Calculated properties

DFT-r2SCAN gives K diffusion by exchange with a vacancy in AlRu [Pm-3m] (Ru-site substitutional–vacancy pair, vacancy also on the Ru site) a QTAIM (Bader) net atomic charge of K at the saddle point of 0.47 e, a local magnetic moment on K in the transition state of 0 Bohr magnetons, a defect relaxation volume in the saddle-point configuration of 17.2 Å^3, a minimum K-Al distance at the transition state of 2.75 Å and a minimum K-Ru distance at the transition state of 2.91 Å.